Compound & Space group & System & Method & Remark & Result \\
\hline
ScCu4Al & F-43m, no. 216 & Ga_Al, 1 out of 4 & DFT-LDA & doubtful: it includes the strain energy of another functional's geometry & ΔE_sub 0.12 eV \\
SnO & - & sheet & DFT (r2SCAN) & - & a-axis length 3.777 Å; thickness t measured between outermost atomic centres 2.354 Å \\